crystal; system; method; remark; result
β-phase Si3N4 (0001) surface with areal densities of 6.0 NH2/nm² and 6.0 NH/nm²; "band of the Si-N stretch of NH2 bonded to Hf and Si (mixed with the motion of the slab's own bonds; 4 modes per cell) at the reacting site before the step N-HfCl3* + NH3 → N-HfCl2(NH2)* + HCl (earlier: HfCl4 binds at N-H and loses Cl as HCl), 1.5 nm² per periodic cell"; r²SCAN+rVV10; -; "mean length of the bonds involved in the stretch 1.757 Å; Cartesian harmonic force constant k coupling the two atoms along their bond 16.6 eV/Å²; participation of the named motion in the band 39 %"
amorphous SiO2 with 4.1 OH per nm²; "band of the antisymmetric Mo-O stretch of O bonded to Mo and Si (mixed with the Si-O stretch of OH bonded to Si; one mode per cell) at the reacting site after the step O-H* + O-MoCl4* → (O)2MoCl3* + HCl (earlier: MoCl5 binds at O-H and loses Cl as HCl), 1.5 nm² cell"; r²SCAN+rVV10; "one small patch, and a learned potential made the glass; the product may have lower forms"; "mean length of the bonds involved in the stretch 1.794 Å; Cartesian harmonic force constant k coupling the two atoms along their bond 28.9 eV/Å²; participation of the named motion in the band 27 %"
Si(001)-(2×1):H surface (termination intact outside the sites involved); band of the Si-H stretch of SiH bonded to three Si (one mode per cell) at the reacting site after the step Si2H6(g) → Si2H5* + H* (at the two atoms of one dimer (bare Si and bare Si)), 2.4 nm² per periodic cell; r²SCAN+rVV10; the product may have lower forms; "mean length of the bonds involved in the stretch 1.493 Å; Cartesian harmonic force constant k coupling the two atoms along their bond 16.1 eV/Å²"